Simulation summary

Cu2P, film with its surfaces parallel to the (111) planes, about 12 Å thick, with Pd for the outermost Cu by HLE17 → work function 5.26 eV
Co4Ni5 (I4/mmm), (001) surface plane, 5.2 Å film by HSE06 (remark: doubtful: the run may have ended in a false, metastable or unconverged electronic or spin state) → work function 4.39 eV
CaRuSn (P4/nmm), (100) surface plane, 13.5 Å film by r2SCAN → work function 3.59 eV
Mo4NbSSe9 (Cm), nanosheet, 2 layers by r2SCAN+D3(BJ) (remark: doubtful) → work function 5.64 eV
BiC2GaSc4 (P-6m2), (11-20) surface plane, 8.4 Å film by PBEsol → work function 2.94 eV
C2OTi6 (P4_2/mnm), (001) surface plane, 13.7 Å film by PBEsol → work function 3.28 eV
NNbZr (P4/nmm), (110) surface plane, 9.3 Å film by r2SCAN+rVV10 → work function 3.82 eV
MgPSn (P4/nmm), (100) surface plane, 13.1 Å film by r2SCAN → work function 4.18 eV
Ge3RuSr (I4mm), (100) surface plane, 11.1 Å film by vdW-DF-cx → work function 3.56 eV
Al2MgPt4Y (R-3m), (11-20) surface plane, 4.3 Å film by PBEsol → work function 4.27 eV
GeYZr (P4/nmm), (100) surface plane, 8.3 Å film by vdW-DF-cx → work function 2.73 eV
Co5Pd3 (P3m1), (11-20) surface, 6.5 Å film by LDA → work function 4.73 eV
Nb2W2Mo3 (C2/m), (100) surface, 14.9 Å film by PBEsol → work function 3.95 eV
N2NbY (Pnma), (100) surface plane, 5.6 Å film by PBEsol → work function 3.79 eV
NaPoSe2 (I41/amd), (101) surface, 5.3 Å film by HSE06 (remark: doubtful) → work function 4.61 eV
ordered YP0.8Sb0.2 (R-3m), (11-20) surface plane, 6.0 Å film by rev-vdW-DF2 → work function 4.03 eV
InSn3, film with its surfaces parallel to the (0001) planes, about 11 Å thick, with Pb for the outermost In by LDA → work function 4.10 eV
CaNiSi2 (P63/mmc), (11-20) surface, 3.8 Å film by LDA → work function 4.11 eV
CuS2 (R-3m), (11-20) surface plane, 12.7 Å film by HSE06 → work function 5.38 eV
Cu2GeSSe2 (Imm2), (100) surface plane, 11.7 Å film by mBEEF → work function 5.47 eV
Nb7Rh6 (R-3m), (10-11) surface plane, 8.9 Å film by PBEsol → work function 4.33 eV
ordered W0.1Mo0.9 (P4/mmm), (110) surface plane, 8.9 Å film by HSE06 → work function 4.68 eV
Hf4N4Ta (I4/m), (001) surface plane, 4.5 Å film by PBEsol → work function 2.92 eV
MoReS6Ti, nanosheet by r2SCAN → work function 5.60 eV